DFT results

Calculations on substitutional Ir on the Cu site (Ir_Cu) (next to 8 Cu and 4 Ni) in tetragonal CoNiCu₂ (P4mm, tetragonal) (under -3.6% of biaxial strain in the (001) plane, 1 in 18) with LDA yield a substitution energy E_sub of 0.73 eV.
With PET-OMat-S (machine-learned potential), we obtain for substitutional Sc on the Sn site (Sc_Sn) in tetragonal HfSnSi₂O₈ (I4̄m2, tetragonal) (1 in 4) a substitution energy E_sub of -4.50 eV.